Calculated properties

HSE06 ΔSCF on r2SCAN geometries predicts that a Zn atom (neighbours O at 1.89, 1.93, 2.09 and 2.23 Å; nearest metal Zn at 2.91 Å; 2.14 Å from the defect) at an O vacancy (charge +2; the missing O was bonded to 1 In, 1 Ga and 2 Zn; nearest metals Zn at 2.1 Å, Zn at 2.2 Å, Ga at 2.2 Å, In at 2.3 Å and Ga at 2.9 Å) in melt-quenched amorphous InGaZnO4 (quench rate 3 K/ps) (remark: not checked against measurements; a learned potential made the glass; without the cell's charged background, about 0.2 eV higher per unit of positive charge) has a ΔEB(Zn 2p) with respect to the pristine-film Zn average of 0.46 eV.